Simulation summary

| Compound | Case | Theory | Result |
|---|---|---|---|
| gaseous Ga(CF3)⁻ | doublet, anion of: (trifluoromethyl)gallium | ωB97X-D3(BJ) | Ga-C distance 2.199 Å |
| the transition state of the gas-phase silylation Ga(CH3)3 + SiHCl3 → Ga(SiCl3)(CH3)2 + CH4 | singlet path | ωB97X-D3(BJ) | Ga-C distance (breaking bond) 2.16 Å; Ga-C Mayer bond order (breaking bond) 0.62; H-Si distance (breaking bond) 1.82 Å; H-Si Mayer bond order (breaking bond) 0.41; Ga-Si distance (forming bond) 2.66 Å; Ga-Si Mayer bond order (forming bond) 0.35 |
| gaseous GaMe2Cl | name: chlorodimethylgallium | ωB97X-D3(BJ) | Ga-C distance (center to ligand) 1.953 Å; Ga-Cl distance 2.170 Å; C-Ga-C angle 133 degrees; smallest C-Ga-Cl angle 113 degrees; largest C-Ga-Cl angle 114 degrees |
| gaseous GaMe(AsH3) | name: (arsine)(methyl)gallium | ωB97X-D3(BJ) | Ga-C distance 2.056 Å; Ga-As distance 3.130 Å; As-Ga-C angle 77 degrees |
| gaseous GaMe(NMe2)2 | - | PBE0-D3(BJ) | Ga-C distance (centre to ligand) 1.949 Å; Ga-N distance (centre to ligand) 1.822 Å; intrinsic atomic orbital charge on the central Ga 0.91 e; Bader charge on the central Ga 1.52 e |
| gaseous GaEt2 | name: diethylgallium | ωB97X-D3(BJ) | Ga-C distance (center to ligand) 2.001 Å; C-Ga-C angle 118 degrees |
| gaseous Ga(CH2tBu)Cl2⁻ | doublet, anion of: dichloro(neopentyl)gallium | ωB97X-D3(BJ) | Ga-C distance (center to ligand) 2.026 Å; Ga-Cl distance (center to ligand) 2.290 Å; smallest C-Ga-Cl angle 105 degrees; largest C-Ga-Cl angle 107 degrees; Cl-Ga-Cl angle 105 degrees |
| gaseous Ga(tBu) | name: (tert-butyl)gallium | ωB97X-D3(BJ) | Ga-C distance (center to ligand) 2.046 Å |
| gaseous GaMe3(NHMe2) | name: (dimethylamine)trimethylgallium | ωB97X-D3(BJ) | Ga-C distance (center to ligand) 1.996 Å; Ga-N distance 2.160 Å; smallest C-Ga-C angle 116 degrees; largest C-Ga-C angle 118 degrees; smallest C-Ga-N angle 99 degrees; largest C-Ga-N angle 101 degrees |
| exchange reaction Ga(CH3)3(g) + Al(C2H5)3(g) → Ga(C2H5)(CH3)2(g) + Al(C2H5)2(CH3)(g) | - | ωB97X-D3(BJ) | Ga-C distance (new bond in the first product) 1.98 Å; Ga-C Mayer bond order (new bond in the first product) 0.99; Hirshfeld charge on the Ga in the first product 0.51 e; Al-C distance (new bond in the second product) 1.96 Å; Al-C Mayer bond order (new bond in the second product) 1.08; Hirshfeld charge on the Al in the second product 0.58 e |